* trigonal MnCdSeTe [#156]: PET-OMat-S (machine-learned potential) shear modulus (Hill average) 7.76 GPa, Young's modulus (Hill average) 22.20 GPa, elastic constant C11 69.92 GPa, elastic constant C12 40.66 GPa, elastic constant C13 44.18 GPa, elastic constant C33 83.32 GPa